Q: What does PBEsol give for orthorhombic Ta2PbSi in No. 31?
A: The electronic DOS in a window of about ±0.2 eV centered on the Fermi energy is 0.533 states/eV per atom.

Task: estimate the PBE result for cubic Au in No. 229 (remark: doubtful).
Answer: electronic DOS in a window of about ±0.2 eV centered on the Fermi energy 0.287 states/eV per atom and average band velocity magnitude at EF 14.04 10⁵ m/s

Task: estimate the LDA result for hexagonal BiSbS4 in No. 187.
Answer: electronic DOS in a window of about ±0.2 eV centered on the Fermi energy 0.635 states/eV per atom

Q: What does r2SCAN give for hexagonal La3Ag in No. 194 (under 3 GPa pressure)?
A: The electronic DOS in a window of about ±0.2 eV centered on the Fermi energy is 1.000 states/eV per atom.